Simulation summary

LaPt2Cd2 (space group I4/mmm)
functional: MACE-MPA-0 (machine-learned potential)
lowest optical phonon frequency at Γ (imaginary shown as negative): 48.67 cm-1

Ti2NiAl8 (space group P4/mmm)
functional: MACE-MPA-0 (machine-learned potential)
lowest optical phonon frequency at Γ (imaginary shown as negative): 124.5 cm-1